r2SCAN+rVV10 predicts that K2BaHgTe2 (P-3m1) has a cell volume per atom of 36 Å³ per atom.